First-principles data

According to r2SCAN, a N–Sr defect pair (N_O–Sr_Hf) in m-hafnium dioxide (remark: the host may rearrange around N_O–Sr_Hf(+4); N_O–Sr_Hf(+4) may not be converged; the host may rearrange around Sr_Hf(0)) has an Eb (positive = bound) for N_O⁴⁺ + Sr_Hf⁰ → (N_O–Sr_Hf)⁴⁺ of 2.04 eV.